First-principles data

crystal & symmetry & case & functional & remark & result \\
\hline
a-InGaZnO4 (low density, 5.24 g/cc) & - & O atom (bonded to 2 Ga and 2 Zn at 1.88 to 2.17 Å), melt-quench model no. 3, without defects & DFT-r2SCAN & such values missed their lab check; a learned potential made the glass & NQCC C_Q for ¹⁷O 2.23 MHz; quadrupolar asymmetry parameter ηQ 0.64 \\
HfSiSe & P4/nmm & r2SCAN-optimized geometry & r²SCAN + SOC & - & ρ₀λ product along a (constant mean free path approximation) 23.4 ×10⁻¹⁶ Ω m²; ρ₀λ product along c (constant mean free path approximation) 165 ×10⁻¹⁶ Ω m²; resistivity-mean free path product ρλ in the constant-λ approximation (from the orientationally averaged conductivity) 32.7 ×10⁻¹⁶ Ω m² \\
a-In–Ga–Zn–O with cation ratio In:Ga:Zn = 1:3:6 & - & O atom (bonded to 4 Zn; 2.92 Å from the defect) at interstitial H (charge -1; as H on metal; nearest metals Zn at 1.6 Å, Zn at 1.7 Å, Ga at 2.3 Å, Zn at 2.9 Å and Zn at 3.0 Å) & HSE06 on r²SCAN geometries & such values missed their lab check; a learned potential made the glass; usually not the lowest form at this charge & NQCC C_Q for ¹⁷O -1.36 MHz \\
hydrogen interstitial in a-In2O3 & - & EF = EC, 23 sampled sites capable of trapping electrons & HSE06 (relaxed in HSE06) & a learned potential made the glass & site fraction with stable q = +1 100 % \\
bare bixbyite Sc2O3(111) & - & top Sc atom (originally bonded to 5 O) carrying 1 HCOO (the surface has 1 H on its O atoms), 1.67 nm² cell & r²SCAN+rVV10 & a state may be metastable & atoms-in-molecules (AIM) Bader charge of Sc 2.11 e; total net charge on the ligands (Bader) -0.81 e; outward displacement Δz of the scandium atom 0.11 Å; length of the shortest bond between Sc and a surface atom 2.01 Å; no. of Sc-surface bonds left 5 \\
3C-SiC & F-43m & Nb on C's site & DD-RSH-CAM & a less sure level; a charge may not be stable & PL band width W(300 K) for electron capture by the +2 state 0.41 eV \\
polar orthorhombic (Pca21) ZrO2 with Be on 6.25% of the cation sites and compensating vacancies on 3.12% of the O sites & - & stress-free, one quasi-random Zr30Be2O62 cell, single domain, axis 1 the long one and 3 along the polarization as counted from fluorite & r²SCAN+rVV10 & not checked against measurements & elastic modulus C11 338 GPa; elastic modulus C22 347 GPa; elastic modulus C33 348 GPa; elastic modulus C23 118 GPa; elastic modulus C13 101 GPa; elastic modulus C12 130 GPa \\
amorphous In-Ga oxide (In:Ga = 1:5) & - & In atom (neighbours O at 2.06, 2.09, 2.16, 2.17, 2.27 and 2.29 Å; nearest metal Ga at 2.92 Å; 6.08 Å from the defect) at an O vacancy holding one H (charge 0; as H on metal; the missing O was bonded to 3 Ga; nearest metals Ga at 1.8 Å, Ga at 2.1 Å, Ga at 2.3 Å, Ga at 3.2 Å and Ga at 3.3 Å) & LAK on r²SCAN geometries & a learned potential made the glass; it may ionize in a larger cell; this form is never the stable one in HSE06 & site-projected s spin magnetisation (PAW sphere) 0.002 electrons; p spin population ρp inside the atom's PAW sphere 0.000 electrons; d-projected spin population within the atomic PAW sphere 0.000 electrons \\
Ir(cyclo[CH2CHCHCHCHCH])(EtCp) adsorbed on Ir(211) & - & - & RPBE//rev-vdW-DF2 & the same calculation in rev-vdW-DF2 missed its lab check & formation energy relative to Ir(s), CH4(g) and H2(g) 13.37 eV \\
RuO4 adsorbed on TiN(111) with O occupying all sites of the next N layer & - & molecularly adsorbed at 1.08 per nm² & r²SCAN+rVV10 & an idealized termination; a bond of the surface opens & shortest bond from adsorbate O to surface Ti 1.73 Å; largest change in ruthenium-oxygen bond length on adsorption 0.275 Å \\
the gas-phase dissociation CoCl2(NMe3) → CoCl2 + NMe3 & - & - & r²SCAN-D4//ωB97X-D3(BJ) & not checked against measurements & bond cleavage energy at 0 K 1.32 eV \\
added Sn atom in a-W2C & - & seeded in the largest open-volume sites and relaxed, site-averaged & PBEsol on r²SCAN geometries & the same calculation in r2SCAN missed its lab check; a learned potential made the glass; single hops understate the barrier to diffusion & single-hop diffusion barrier, easiest hop 3.26 eV; saddle-point solution energy of the lowest-barrier hop vs. bulk Sn 5.36 eV \\
Si(100) slab with Br surface coverage of 1.7 atoms per square nanometre, built from the bare p(2×2) surface with buckled dimers & - & surface unit cell of 1.18 nm² & r²SCAN+rVV10 & from a provisional projection & mean ICOHP for Br-Si pairs where the added Br binds to 1 Si -6.28 eV; ICOBI bond index of the Br–Si bonds, averaged over added Br with Si coordination number 1 0.92 \\
a-In–Ga–Zn–O with cation ratio In:Ga:Zn = 4:2:3 & - & Ga atom (with a share of the trapped electrons; neighbours O at 1.85, 1.90 and 1.95 Å; nearest metal In at 2.61 Å; 2.29 Å from the defect) at interstitial H (charge -1; as a hydroxyl; nearest metals Zn at 2.3 Å, Ga at 2.3 Å, Zn at 2.6 Å, Zn at 2.7 Å and In at 2.7 Å) & HSE06 on r²SCAN geometries & such values missed their lab check; a learned potential made the glass; metals trap two of the electrons, and in HSE06 such forms are almost never as stable as charge +1; the sign means little, as η is near 1 & ⁷¹Ga quadrupole coupling constant (C_Q) -20.3 MHz; quadrupolar asymmetry parameter ηQ 0.92 \\
Langmuir–Hinshelwood reaction between Si2H6* and Br* giving SiH3SiH2* and HBr* on Si-terminated TiSi(210) (axis convention b < c < a) & - & - & rev-vdW-DF2 & not checked against measurements; an adsorbate has partly split & energy change of the surface reaction, each species adsorbed on its own 0.96 eV \\
S in place of one Si atom 4.4 Å below the Co/Si-terminated CoSi(100) surface & - & - & rev-vdW-DF2 & this method missed its lab check on pure metals; the clean slab may be magnetic & substitution energy of S for Si (S referenced to gas-phase H2S minus H2, Si to solid Si) 1.82 eV \\